DFT results

Crystal, Case, Functional, Remark, Result
bare TiN(100), "reaction MoO2Cl2 → MoO2Cl* + Cl* at a full inhibitor layer of 1,3-diisopropylimidazol-2-ylidene (bound by IiPr → C9H15N2* + ½ H2; 1.7 per nm²), less one molecule per cell,, 1.78 nm² cell, gas at 10 Pa", transition-state theory on optB88-vdW//r²SCAN+rVV10, "not checked against measurements; its electronic state is in doubt; the product can fall back, so it assumes a further step that takes 1 s; with estimated vibrations", "log10 of the net rate per site in s⁻¹, ignoring competing reactions (250 °C) -4.9; log10 of the net rate per site in s⁻¹, ignoring competing reactions (400 °C) -3.6; log10 of the net rate per site in s⁻¹, ignoring competing reactions (550 °C) -2.7"
product state of O-H* + Ru(cymene)(chd) → O-Ru(cymene)(chd·H)* on amorphous HfO2 with 6.7 OH per nm², "reaction Ru(cymene)(chd·H)* + H2 → Ru(chd·H)(H2)* + cymene (with the co-reactant's H-H bond parted), 1.19 nm² cell", HSE06-D3(BJ)//r²SCAN+rVV10, not checked against measurements; a lower path may exist; a structure isn't fully relaxed; crowded by its periodic images; one patch of a glass that a learned potential made; the saddle may be that of another motion, activation barrier (from the adsorbed state) 1.29 eV; transition-state energy (relative to the separated reactants) 1.14 eV
bare Ru(0001), "dimethylbis(methylcyclopentadienyl)hafnium adsorbed on a full inhibitor layer of (dimethylamino)trimethylsilane (bound by SiMe3(NMe2) → SiC5H14N* + ½ H2; 1.9 per nm²), 1.57 nm² cell, gas at 10 Pa", transition-state theory on r²SCAN+rVV10, not checked against measurements; with estimated vibrations, "log10 of the equilibrium fractional coverage by the intact molecule, ignoring reactions (250 °C) -8.2"
a-MoO3 surface (4.1 OH nm⁻²) representing the native oxide of molybdenum, "reaction O-H* + MoCl5 → O-MoCl4* + HCl at a full inhibitor layer of (dimethylamino)trimethylsilane (bound by SiMe3(NMe2) + H* → SiC3H9* + C2H7N; 2.7 per nm²), 1.46 nm² cell", optB88-vdW//r²SCAN+rVV10, "not checked against measurements; a product has no bond to the surface, and might desorb; a surface atom is drawn up, over an unknown barrier; an electron may have moved between the precursor and the surface; its electronic state is in doubt; may be too low, as electrons probably enter the slab's coarsely sampled conduction band; one patch of a glass that a learned potential made", reaction energy (from the separated reactants to the separated products) -0.91 eV
clean tungsten (110) surface, "reaction C2F3O* + H2O → C2HF3O + OH* at a full inhibitor layer of CF3COOH (bound by CF3COOH → C2OF3* + O* + ½ H2; 3.4 per nm²), 1.48 nm² cell", RPBE//r²SCAN+rVV10, r2SCAN+rVV10 missed its lab check on layers' densities and losses, "activation barrier (from the adsorbed state) 1.05 eV; transition-state energy (relative to the separated reactants) 0.88 eV; reaction energy (from the separated reactants to the adsorbed products) 0.26 eV; reaction energy (from the separated reactants to the separated products) -0.20 eV; reaction energy (from the separated reactants to the separated products, with the surface annealed) -0.34 eV; desorption energy of the gaseous product -0.46 eV"
clean copper (111) surface, "reaction CoCp(CO)2 → C7H4CoO2* + H* (by C-H scission; CoCp(CO)2 = dicarbonyl(cyclopentadienyl)cobalt), 0.88 nm² cell, gas at 10 Pa", transition-state theory on r²SCAN+rVV10, this method missed its lab check on sticking probabilities, log10 of the reverse rate constant in s⁻¹ (250 °C) 3.8; log10 of the reaction probability per collision (250 °C) -2.7
"SiOCH, modeled as methylated amorphous SiO2 with 2.8 Si-CH3 and 1.4 OH per nm²", "reaction C2H3O2* + HCl → AcOH + Cl* at a full inhibitor layer of acetic acid (bound by AcOH + OH* → C2H3O2* + H2O; 0.7 per nm²), 1.45 nm² cell", r²SCAN+rVV10, one patch of a glass that a learned potential made; the saddle covers only part of the step; the slab may have a lower form, Bader charge of the reacting Si atom at the transition state 3.29 e; Bader charge of the reacting Cl atom at the transition state -0.76 e; Bader charge of the reacting H atom at the transition state 0.62 e
NH2- and H-passivated Si(100)-(2×1) with one of each on every dimer and the NH2 groups lined up on a single side of the row, "reaction [C4H9S]* + HfCl4 → Cl* + [C4H9S]HfCl3 at a full inhibitor layer of butanethiol (bound by BuSH + NH2* → C4H9S* + NH3; 3.4 per nm²), less one molecule per cell,, 1.18 nm² cell, gas at 10 Pa", transition-state theory on r²SCAN+rVV10, not checked against measurements; an unconfirmed saddle; the separated products may be too high; with estimated vibrations, "log10 of the net rate per site in s⁻¹, ignoring competing reactions (150 °C) -4.4; log10 of the net rate per site in s⁻¹, ignoring competing reactions (250 °C) -1.3; log10 of the net rate per site in s⁻¹, ignoring competing reactions (350 °C) -1.2"